DFT results

We ran r2SCAN on HfZrTi2Se8 (hafnium zirconium titanium selenide) (space group C222) (-1.5% biaxial strain in the (010) plane) and found that its longest Ti bond length in the first coordination shell is 2.572 Å and its (010) out-of-plane strain is 1.606 %.